DFT results

Calculations on a (11-20) slab of ordered AlP0.8As0.2 in R3m, no. 160 (5.9 Å film) with DFT-LDA (remark: doubtful: it includes the strain energy of another functional's geometry) yield a surface energy of 1.12 J/m2.